{"compound": "Hf2SnSb3", "space_group": "P-4m2", "system": "+0.75% biaxial strain in the (100) plane", "method": "PBEsol", "remark": "without LO-TO splitting", "ω_max(Γ) [cm^-1]": 203}